DFT results

| Compound | Case | Theory | Remark | r‡(Ru–O) for the reacting atoms [Å] | r‡(Ru–C) for the reacting atoms [Å] |
|---|---|---|---|---|---|
| amorphous SiO2 with 4.1×10¹⁴ OH/cm² | reaction RuCpEt(CO)2 → Ru(C5H5)Et(CO)* + CO (RuCpEt(CO)2 = dicarbonyl(cyclopentadienyl)(ethyl)ruthenium) at a full inhibitor layer of (dimethylamino)trimethylsilane (bound by SiMe3(NMe2) + H* → SiC3H9* + C2H7N; 2.8 per nm²), less one molecule per cell,, 1.45 nm² cell | r2SCAN+rVV10 | one patch of a glass that a learned potential made; the slab has a lower form | 2.75 | 2.64 |
| clean copper (111) surface | reaction [C5H9O2]* + Ru(tmm)(CO)3 → [C5H9O2]Ru(tmm)(CO)2* + CO (Ru(tmm)(CO)3 = tricarbonyl(trimethylenemethane)ruthenium) at a full inhibitor layer of pivalic acid (bound by tBuCOOH → C5H9O2* + ½ H2; 3.4 per nm²), 1.48 nm² cell | r2SCAN+rVV10 | an unconfirmed saddle | 2.86 | 3.10 |